Calculated properties

PBE run on Al2Cu in P-3m1, (10-10) surface plane, 9.8 Å slab finished: WF = 4.15 eV
PBE run on BaCaSi4 in C2221, (110) surface plane, 19.5 Å slab finished: WF = 2.32 eV
optB86b-vdW run on Ta2NbP3, (10-10) surface slab, ~10 Å thick ({11-20} of the parent hexagonal lattice), outermost Ta replaced by W finished: WF = 4.77 eV
PBE run on titanium monosilicide, (001) surface slab, ca. 10 Å thick, outermost silicon exchanged for tin finished: WF = 3.94 eV
PBE run on La2Sb in I4/mmm, (100) surface plane, 7.0 Å slab finished: WF = 2.80 eV
AM05 run on C54 TiSi2 in Fddd, (001) surface, 8.5 Å film finished: WF = 3.43 eV; vs experiment: TiSi2 (Fddd): work function = 4 eV
PBEsol run on TiW in Cmmm, (100) surface plane, 11.0 Å slab finished: WF = 3.92 eV
r2SCAN+rVV10 run on FeTe2, (010) film, about 9 Å thick, with Se for the outermost Te (remark: doubtful) finished: WF = 5.13 eV
r2SCAN+rVV10 run on LaMnSi2 in Cmcm, (001) surface plane, 8.0 Å slab (remark: doubtful) finished: WF = 3.69 eV
LDA run on titanium diantimonide in I4/mcm, (101) surface plane, 4.3 Å slab finished: WF = 4.59 eV
PBE run on rock-salt titanium(III) nitride, (001) surface plane, 6.4 Å slab finished: WF = 2.93 eV; vs experiment: TiN (Fm-3m): work function = 3.74 eV (approximate value)
PBEsol run on calcium disilicide, (11-20) surface slab, approximately 8 Å thick finished: WF = 3.87 eV
revPBE run on Sr2LaTaAs4 in C2/m, (100) surface plane, 14.3 Å slab finished: WF = 1.62 eV
PBE run on anatase-type tin(IV) oxide, (001) surface plane, 15.6 Å slab finished: WF = 6.36 eV; vs experiment: SnO2 (P42/mnm): work function = 4.9 eV
r2SCAN run on Ta6Mo in C2/m, (001) surface plane, 14.5 Å slab finished: WF = 3.78 eV
PBE run on PdNi in C2/m, (100) surface plane, 13.0 Å slab finished: WF = 5.03 eV
PBEsol run on SrSnP in P4/nmm, (100) surface, 4.3 Å film finished: WF = 3.44 eV
r2SCAN run on TiNbRu2 in P4/mmm, (110) surface plane, 6.5 Å slab finished: WF = 4.58 eV
LDA run on HfSnSe2Te2 in Pm, two-dimensional crystal, 1 monolayer (remark: doubtful) finished: WF = 5.18 eV
PBE+D3(BJ) run on Li2AlGa2As in P3m1, (11-20) surface plane, 8.5 Å slab finished: WF = 3.84 eV
PBEsol run on NbVC in P3m1, (11-20) surface plane, 4.5 Å slab finished: WF = 3.58 eV
PBEsol run on CoPd in Pmmm, (110) surface plane, 8.5 Å slab finished: WF = 5.09 eV
PBEsol run on CoAuSi2 in Pmn21, (010) surface plane, 11.0 Å slab finished: WF = 4.86 eV
PBEsol run on V3B2 in P4/mbm, (100) surface plane, 8.5 Å slab finished: WF = 4.21 eV
PBE run on α-ditantalum carbide, (10-10) surface plane, 13.5 Å slab finished: WF = 3.67 eV
PBE run on NaSn2As2 in R-3m, (11-20) surface plane, 8.1 Å slab finished: WF = 4.44 eV
revPBE+D3 run on GeSSe, As substituting for Se in a sheet, 1 in 12 (remark: doubtful) finished: WF = 5.67 eV
PBE run on manganese aluminum germanide, (001) surface slab, ca. 12 Å thick, outermost aluminum exchanged for indium finished: WF = 4.53 eV
PBE run on NiCu2 in I4/mmm, (001) surface plane, 10.6 Å slab finished: WF = 4.65 eV
LDA run on ZrTi3N4 in C2/m, (010) surface plane, 7.7 Å slab finished: WF = 3.36 eV
PBEsol run on cobalt metal, (111) surface slab, ca. 8 Å thick, outermost cobalt exchanged for ruthenium finished: WF = 5.34 eV
LDA run on NbSi2, (0001) film, about 13 Å thick, with Hf for the outermost Nb finished: WF = 3.83 eV